DFT results

ωB97M-V//r2SCAN+rVV10 predicts that the reaction In(CH3CN)2* + 3 F* → In vacancy + InF3(CH3CN)2(g) at a top In atom (originally bonded to 6 F) on (01-12) InF3 (cell area 1.17 nm²) (remark: not checked against measurements; a state may be metastable) has an energy cost of releasing the etch product from the surface into the gas phase of 3.93 eV.
HISS gives an Al-on-Si substitution adjacent to a C-on-Si substitution (AlSi–CSi) in β-Si3N4 (net spin moment: 1 μB for charge -2, 0 μB for charge -3) (remark: the pair isn't bound at some charges; such values missed their lab check) a vertical photoionisation energy for electron release from charge state -3 of 3.42 eV and an E_em for hole capture at q = -3 (vertical, if radiative) of 3.20 eV.
r2SCAN with HSE06 band edges predicts that interstitial Ta (Ta_i) in bixbyite Sc2O3 (under the most favourable growth conditions for the dopant, Δμ_Ta = 0 eV relative to the elemental phase) (remark: a lower state may be missing; not checked against measurements) has a formation energy at the VBM for charge state +2 of -2.01 eV, a formation energy at the VBM for charge state +1 of 1.75 eV, a formation energy at the VBM for charge state 0 of 5.88 eV and a formation energy at the VBM for charge state -1 of 10.79 eV.
r2SCAN+rVV10 predicts that the band of the S-H stretch of hydrogen-bonded SH2 bonded to Zn (the lower in wavenumber of 2 such; one mode per cell) at the reacting site after the step S-H* + MoO2Cl2 → S-MoO2Cl* + HCl on ZB ZnS(110) at a coverage of 1 H2S per top-layer Zn (2/3 as H2S*, 1/3 as SH* + H*) (simulation cell of 1.2 nm²) (remark: not checked against measurements; the product may have lower forms) has an IR intensity per cell with the field normal to the surface of 24 km/mol.
r2SCAN with half a core hole predicts that the mean spectrum of 8 random O atoms in amorphous indium gallium zinc oxide with an atomic ratio of In:Ga:Zn = 2:3:1 (quenched sample no. 5, free of defects, convolved with a 1 eV broadening function, energies calibrated on the observed peak of ZnO) (remark: such values missed their lab check; a learned potential made the glass) has an O K-edge absorption threshold (taken at a cross-section of 0.25 Mb) of 531.92 eV, a spectral centroid E_c of the oxygen K-edge absorption in the range 528 to 548 eV of 538.93 eV, an energy position of peak 1 of 2 in the O K-edge X-ray absorption near-edge structure of 534.7 eV and an E_peak (O K-edge XAS, 2nd of 2 peaks) of 537.2 eV.
rev-vdW-DF2//r2SCAN+rVV10 predicts that the reaction Si4H10(g) → Si2H5* + Si2H5* (dissociative adsorption; the two halves go to the two atoms of one dimer) at whichever two nearby dimer atoms give the lowest path (bare Si and bare Si) on clean Si(001)-(2×1) (surface supercell of 2.36 nm²) (remark: r2SCAN+rVV10 missed its lab check on barriers) has an activation barrier from the adsorbed state of 0.42 eV, an apparent barrier referenced to separated reactants of -0.51 eV, a reverse barrier of 2.19 eV and an overall activation energy, largest rise from any state to a later one of 0.42 eV.
harmonic transition-state theory on rev-vdW-DF2 gives the splitting of surface-bound H2O2 into 2 surface-bound OH fragments on iridium(111) with a pre-existing chlorine coverage of 7.8 atoms per nm² (A = 1.03 nm²) (remark: this method missed its lab check on clean surfaces' barriers; the layer rearranges into a higher form than its reference, and a lower one may exist; the saddle has no imaginary mode on a rigid slab; the search may have missed a lower arrangement of the layer; the saddle is mainly another motion than the bond's breaking) a 200 °C forward rate constant, log10(k/s⁻¹) of 10.8, a 300 °C forward rate constant, log10(k/s⁻¹) of 11.1, a 400 °C forward rate constant, log10(k/s⁻¹) of 11.4 and a log10(k_rev/s⁻¹) at 300 °C, per site at unit coverages of -5.5.
HSE06 on r2SCAN+rVV10 geometries predicts that rock salt GaN with P on 2.08% of the anion sites (Ga48PN47 cell at its equilibrium lattice parameters) (remark: the same calculation in r2SCAN+rVV10 missed its lab check) has an energy difference from the wurtzite phase, E − E_wurtzite of 978.5 meV per formula unit.